ωB97M-V//r2SCAN+rVV10 run on SiMe2Cl2 adsorbed on α-cristobalite SiO2(101) with 2.4 OSiMe3 and 2.4 OH per nm², associative (non-dissociative) adsorption at 0.61 nm⁻² (remark: not checked against measurements; one of several forms of this termination) finished: Ead (negative values indicate attraction to the surface) = -0.50 eV